Calculated properties

Formula & Space group & Case & experiment & Theory & Remark & Result \\
\hline
Ca$_{2}$Cu$_{2}$ZnO$_{2}$S$_{2}$ & I4/mmm & +1.5% biaxial strain in the (100) plane & - & DFT (r2SCAN) & - & hole effective mass m$_{h}$* harmonically averaged over directions 0.710 m_e; strain-induced change in total energy 3.062 meV atom⁻¹; mean in-plane normal stress in the tension-positive convention 2.330 GPa \\
NbCo6Al5 & Cmmm & - & - & DFT (r2SCAN) & doubtful & ΔE$_{f}$ -0.48 eV per atom \\
ferroelectric LiNbO3 & R3c & - & formation enthalpy -1338 kJ/mol & RPA@r2SCAN & doubtful: it includes the strain energy of another functional's geometry & ΔE$_{f}$ -2.71 eV per atom \\
Ca$_{4}$AsSe$_{2}$Cl & I4/mmm & - & - & hybrid DFT (HSE06) & - & lattice constant a 5.898 Å; unit cell dimension c 12.07 Å; mass density 3.389 g/cc; average nearest-neighbor distance 2.910 Å \\